| compound | space group | method | remark | magnetic moment [μB per atom] |
|---|---|---|---|---|
| AgYGe | P-62m | GGA-PBE | - | 0.0 |
| Mg(ClO<sub>4</sub>)<sub>2</sub>·4H<sub>2</sub>O | C2/m | r2SCAN+rVV10 | - | 0.0 |
| Au<sub>5</sub>Ba | P6/mmm | r²SCAN | - | 0.0 |
| ScCoNi | P3m1 | r²SCAN | the magnetic order is undecided | 0.4 |
| PbCs<sub>2</sub>B<sub>6</sub>O<sub>12</sub> | R-3 | r2SCAN+rVV10 | - | 0.0 |
| SnIn<sub>2</sub>Pd<sub>2</sub>Mg | R3m | LDA | - | 0.0 |
| AgMgF4 | P2/m | r²SCAN | the magnetic order is undecided | 0.2 |
| MgLu<sub>2</sub>O<sub>4</sub> | Fd-3m | r²SCAN | - | 0.0 |
| Sc6F11 | R-3m | r2SCAN+rVV10 | - | 0.3 |
| CsNaMg2H6 | Fm-3m | r²SCAN | - | 0.0 |
| Al<sub>6</sub>Th<sub>2</sub>Tb | Cmmm | r²SCAN | 4f moments left out | 0.0 |
| CsInZr2O6 | C2/m | r2SCAN+rVV10 | - | 0.0 |
| GdO<sub>2</sub>H | P2<sub>1</sub>/m | r²SCAN | - | 0.0 |
| V<sub>4</sub>ScDy<sub>3</sub>O<sub>16</sub> | P-4m2 | GGA-PBEsol | 4f moments left out | 0.0 |
| BeNi<sub>2</sub> | I4/mmm | GGA-PBE | - | 0.0 |
| Rh<sub>2</sub>KAs<sub>2</sub> | I4/mmm | GGA-PBE | - | 0.0 |